Calculated properties

Compound & Space group & System & Method & Average surface energy [J/m2] & Average isotropic surface stress (positive = tensile) [N/m] \\
\hline
FeGa12Tb4 & Im-3m & (1 1 0)-oriented surface, top layer Tb2Ga2, then 2 Ga and, on the other side, top layer 2 Ga, then 2 Ga and Tb2FeGa2 & r2SCAN & 1.30 & 0.7 \\